{"formula": "3R-tantalum diselenide", "case": "under +3% shear between [1-100] and [11-20]", "xc": "DFT-r2SCAN", "D(E) averaged from about 0.2 eV below to about 0.2 eV above E_F [states/eV per atom]": 0.758, "average v_F [10⁵ m/s]": 2.753}
{"formula": "trigonal InVSbF6", "sg": "P3, trigonal", "case": "biaxial ε_∥ = +2%, (0001) plane", "xc": "PBEsol+DMFT", "max. long-lived d moment (PM state) [μB]": 2.970, "maximum instantaneous local moment of a d shell [μB]": 3.004}